First-principles data

With DD-PBE0 on HSE06 geometries, we obtain for Sc on Al's site next to a vacancy of Al in wurtzite AlN (space group P63mc) (charge -1, spin 1, about Cs symmetry, nucleus: N with 2 Al at 1.79 Å and 1 Sc at 1.96 Å, 3.29 Å from the atom with the most spin) an isotropic ¹⁴N hyperfine coupling a of 5.42 MHz, an axial ¹⁴N hyperfine coupling b (A∥ = a + 2b) of 2.97 MHz, a quadrupole coupling eQVzz/h of ¹⁴N of -1.51 MHz and a net spin on the atom (in its Voronoi cell) of 0.127 electrons.